Computed values

* SiP2O6F2 (P-3), (0001) plane strained biaxially by -1.5%: HSE06+D3 calculated Eg^dir 8.812 eV, E(ε) − E(0) 2.526 meV per atom, avg. in-plane stress (+ = tension) -2.096 GPa
* CCl3F3Si (C2/m): r2SCAN+D3(BJ) calculated Eg^dir 6.829 eV
* Li2HgGeS2Se2 (Fmm2), (001) plane strained biaxially by -2%: GW (G₀W₀@HSE06) calculated Eg^dir 2.932 eV
* BaSrSn4O6 (Amm2): PBEsol calculated Eg^dir 0.610 eV
* C28H15N5 (P-1), at 1.5 GPa: HSE06+D3(BJ) (remark: doubtful) calculated Eg^dir 0.442 eV
* iron aluminum indium silicide (Fe3AlInSi3) (P-1), (001) plane strained biaxially by +2%: GW (G₀W₀@HSE06) (remark: doubtful: the run may have ended in a false, metastable or unconverged electronic or spin state) calculated Eg^dir 1.059 eV
* Al6N2P3As (P3m1), at 4 GPa: B3LYP calculated Eg^dir 0.794 eV
* Al8As3Sb5 (R3m), R3m order with 12% unlike pairs: mTASK calculated Eg^dir 1.858 eV